First-principles data

When MnIr2Al3 (space group P4/mmm) is calculated with r²SCAN (remark: doubtful; without LO-TO splitting), the highest optical phonon frequency at Γ is 425 1/cm. When La2Cr3Si (space group P6_3/mmc) (in the U2Cr3Si lattice) is calculated with rev-vdW-DF2, the near-Fermi-level density of states (DOS, window half-width ≈ 0.4 eV) is 1.170 states/eV per atom. When MgGaAlSe2TeS (space group P1) (ordered, space group P1, 67% unlike pairs) is calculated with HSE06, the enthalpy of formation is -1.0 eV atom⁻¹. We ran mTASK on Na2PtC6N6 (space group P-31m) ((0001) in-plane biaxial strain of +1%) (remark: doubtful) and found that its CBM effective mass is 4.79 m₀. When TiRhCu2 (space group I4/mmm) (-3% uniaxial strain along [100]) is calculated with r²SCAN, the near-Fermi-level density of states (DOS, window half-width ≈ 0.2 eV) is 0.402 states/eV per atom, the mean carrier speed at the Fermi energy is 3.889 10⁵ m/s, the strain-induced change in total energy is 4.049 meV per atom and the tension-positive uniaxial stress is -3.206 GPa. In the lab, Cu2CdSiS4 (orthorhombic, Pmn21) at ambient pressure shows a band gap of 2.45 eV. When wurtz-stannite Cu2CdSiS4 (P = 2.5 GPa) is calculated with HSE12, the theoretical bandgap energy is 2.9 eV. When C18H18Br2N2O2 (space group P-1) is calculated with rVV10, the lowest zone-centre optic mode frequency (negative when imaginary) is 35.82 1/cm. We ran WC on vacancy-ordered double perovskite caesium hexachloroplatinate (space group Fm-3m) (uniaxial [110] strain of +1.6%) (remark: doubtful) and found that its harmonic average of the effective mass of holes over crystal directions is 3.210 m₀.